Simulation summary

[DFT-r2SCAN] Ga₆Ba₅H₂ [P3̄c1]: E_form = -0.59 eV per atom
[DFT-r2SCAN] Mg₂CaK₃F₉ [P3̄m1]: energy above the convex hull = 14 meV atom⁻¹, energy of cohesion = 4.68 eV per atom, calculated density = 2.99 g/cc
[DFT-r2SCAN] Cu2NpO4 [C2/m]: local magnetic moment on Cu = -0.14 Bohr magnetons, local magnetic moment on Np = 1.26 Bohr magnetons
[DFT-r2SCAN] Sn₄PdRh₂ [C2/m]: number of electrons in occupied 5p states per Sn atom = 2.4, centre of gravity of the occupied Sn 5p states with respect to the Fermi energy = -3.14 eV
[r2SCAN+rVV10] Y8AsP3Te4 [R-3m]: K0 = 78 GPa
[DFT-r2SCAN] Rh₃Sc₂Si₅ [Ibam]: average partial charge on scandium by Bader partitioning = 1.64 e, average partial charge on rhodium by Bader partitioning = -1.58 e, average partial charge on silicon by Bader partitioning = 0.30 e
[DFT-r2SCAN] NbNiPt2 [Pmmn]: K0 = 259 GPa
[DFT-r2SCAN] RuSc [Imma]: dip position in the reflection spectrum = 450 nm, reflectance at the dip = 52 %